Computed values

Si28B24N54C8H10 model of amorphous SiBCN with 8 at.% hydrogen, reaction B-C + NH3 → B-NH2 + H-C of one molecule with one B-C bond, at one 1.72 Å bond picked for a low transition state, with the attacked B bonded to 1 N and 2 C, and the leaving C to 4 B at angles of 87°, 109° and 119° to the bond by rev-vdW-DF2 on r2SCAN+rVV10 geometries (remark: not checked against measurements; the glass is a bond-switching model; this glass's gap and easiest reactions may be those of defects) -> E(pre-reaction complex) − E(empty glass) − E(free molecule) -1.21 eV
Al2SiO5 with an amorphous structure, reaction Al-O + H2O → Al-OH + H-O of one molecule with one Al-O bond, at one 1.87 Å bond picked as typical, with the attacked Al bonded to 5 O, and the leaving O to 4 Al at angles of 84°, 123° and 138° to the bond by r2SCAN on r2SCAN+rVV10 geometries (remark: not checked against measurements; a learned potential made the glass; other bonds change too; the search is unsure in glasses with a metal) -> E(pre-reaction complex) − E(empty glass) − E(free molecule) -0.27 eV
SiO2 in a low-density amorphous state, reaction Si-O + HF → Si-F + H-O of one molecule with one Si-O bond, at one 1.62 Å bond picked as typical, with the attacked Si bonded to 4 O, and the leaving O to 2 Si at an angle of 129° to the bond by r2SCAN+rVV10 (remark: not checked against measurements; the glass is a bond-switching model) -> E(pre-reaction complex) − E(empty glass) − E(free molecule) -0.45 eV
hydrogenated amorphous silicon carbonitride (a-SiCN:H, 39 at.% H, Si36N22C28H54 cell), reaction Si-N + H2S → Si-SH + H-N of one molecule with one Si-N bond, at one 1.71 Å bond picked for a low transition state, with the attacked Si bonded to 4 N, and the leaving N to 1 H and 2 Si at angles of 112° and 127° to the bond by rev-vdW-DF2 on r2SCAN+rVV10 geometries (remark: not checked against measurements; the glass is a bond-switching model) -> E(pre-reaction complex) − E(empty glass) − E(free molecule) -0.38 eV
organosilicate glass (SiCOH) with one methyl group to each Si (modelled as Si22C22O33H66), reaction Si-CH3 + HF → Si-F + CH4 of one molecule with one Si-CH3 bond, at one 1.85 Å bond picked for a low product, with the attacked Si bonded to 3 O and 1 C, and the leaving C to 3 H and 1 Si at angles of 110°, 110° and 113° to the bond by PBE0-D3(BJ) on r2SCAN+rVV10 geometries (remark: not checked against measurements; the glass is a bond-switching model) -> E(pre-reaction complex) − E(empty glass) − E(free molecule) -0.20 eV
organosilicate glass (SiCOH) with two methyl groups to three Si (modelled as Si27C18O45H54), reaction Si-O + H2S → Si-SH + H-O of one molecule with one Si-O bond, at one 1.62 Å bond picked as typical, with the attacked Si bonded to 3 O and 1 C, and the leaving O to 2 Si at an angle of 150° to the bond by rev-vdW-DF2 on r2SCAN+rVV10 geometries (remark: not checked against measurements; the glass is a bond-switching model) -> E(pre-reaction complex) − E(empty glass) − E(free molecule) -0.29 eV
a-SiC:H (42 at.% H, Si40C44H60), reaction Si-H + NH3 → Si-NH2 + H2 of one molecule with one Si-H bond, at one 1.5 Å bond picked for a low transition state, with the attacked Si bonded to 1 H and 3 C, and the leaving H to 1 Si by rev-vdW-DF2 on r2SCAN+rVV10 geometries (remark: not checked against measurements; the glass is a bond-switching model) -> E(pre-reaction complex) − E(empty glass) − E(free molecule) -0.20 eV
borophosphosilicate glass with three B and two P to 14 Si (modelled as Si28B6P4O75), reaction Si-O + H2O → Si-OH + H-O of one molecule with one Si-O bond, at one 1.62 Å bond picked as typical, with the attacked Si bonded to 4 O, and the leaving O to 2 Si at an angle of 143° to the bond by r2SCAN on r2SCAN+rVV10 geometries (remark: not checked against measurements; the glass is a bond-switching model) -> E(pre-reaction complex) − E(empty glass) − E(free molecule) -0.14 eV